First-principles data

Formula  Symmetry  System  Functional  Remark  Result
Al3Ir  P63/mmc  free-standing 0.43 nm diameter [2-1-10] nanowire, 4 atoms per repeat, as Al3Ir  PBEsol on rescaled r2SCAN geometries  not checked against measurements; run without spin, though it may be magnetic  excess energy with respect to bulk at 0 K 1.760 eV/atom; (E − E_bulk)/A at 0 K (A the nominal surface area) 1.97 J m-2
nickel silicide (Ni2Si)  Pnma  freestanding 0.74 nm thick membrane with (100) surface orientation, made, 18 atomic layers, both faces Ni-terminated and cut 0.63 Å above the next Ni layer  RPBE on rescaled r2SCAN geometries  not checked against measurements  excess energy with respect to bulk at 0 K 0.294 eV/atom; (E − E_bulk)/A at 0 K (A the nominal surface area) 1.57 J m-2
titanium silicide (TiSi2)  Cmcm  unsupported Ø 1.51 nm nanowire with [001] axial orientation, made, 45 atoms per repeat, as Ti15Si30  RPBE on rescaled r2SCAN geometries  not checked against measurements  excess energy with respect to bulk at 0 K 0.387 eV/atom; (E − E_bulk)/A at 0 K (A the nominal surface area) 1.62 J m-2
ScAl intermetallic  Pm-3m  unsupported Ø 0.47 nm nanowire with [100] axial orientation, made, 3 atoms per repeat, as Al2Sc  PBEsol on rescaled r2SCAN geometries  not checked against measurements; the relaxation wasn't fully converged  excess energy with respect to bulk at 0 K with metallic aluminum as the reference for surplus atoms 1.702 eV/atom; surface energy per nominal area at 0 K (excess atoms referenced to Al metal) 1.68 J m-2
Ni  Fm-3m  unsupported Ø 0.73 nm nanowire with [100] axial orientation, made, 14 atoms per repeat  PBEsol  not checked against measurements  excess energy with respect to bulk at 0 K 1.043 eV/atom; (E − E_bulk)/A at 0 K (A the nominal surface area) 2.94 J m-2
tungsten nitride (W2N)  I4_1/amd  unsupported Ø 0.48 nm nanowire with [001] axial orientation, made, 12 atoms per repeat, as W8N4  r²SCAN  not checked against measurements; magnetic here, unlike the bulk, perhaps spuriously  excess energy with respect to bulk at 0 K 1.728 eV/atom; (E − E_bulk)/A at 0 K (A the nominal surface area) 2.77 J m-2
Pd2Al3 intermetallic  P-3m1  freestanding 2.06 nm thick membrane with (0001) surface orientation, made, 20 atomic layers, both faces Al-terminated and cut 1.02 Å above the next Pd layer  r²SCAN  not checked against measurements  excess energy with respect to bulk at 0 K 0.152 eV/atom; (E − E_bulk)/A at 0 K (A the nominal surface area) 1.58 J m-2
Rh  Fm-3m  freestanding 2.96 nm thick membrane with (110) surface orientation, made, 22 atomic layers  PBEsol on rescaled r2SCAN geometries  not checked against measurements  excess energy with respect to bulk at 0 K 0.163 eV/atom; (E − E_bulk)/A at 0 K (A the nominal surface area) 2.84 J m-2
Pt2Si  I4/mmm  free-standing 0.92 nm diameter [110] nanowire, 24 atoms per repeat, as Pt16Si8  r²SCAN  not checked against measurements  excess energy with respect to bulk at 0 K 0.735 eV/atom; (E − E_bulk)/A at 0 K (A the nominal surface area) 1.75 J m-2
Ir  Fm-3m  unsupported Ø 1.52 nm nanowire with [111] axial orientation, made, 85 atoms per repeat  PBEsol on rescaled r2SCAN geometries  not checked against measurements  excess energy with respect to bulk at 0 K 0.797 eV/atom; (E − E_bulk)/A at 0 K (A the nominal surface area) 3.44 J m-2
tantalum silicide (TaSi2)  P6_222  unsupported Ø 1 nm nanowire with [0001] axial orientation, made, 36 atoms per repeat, as Ta12Si24  RPBE on rescaled r2SCAN geometries  not checked against measurements; partly reconstructed from the ideal cut  excess energy with respect to bulk at 0 K 0.703 eV/atom; (E − E_bulk)/A at 0 K (A the nominal surface area) 1.92 J m-2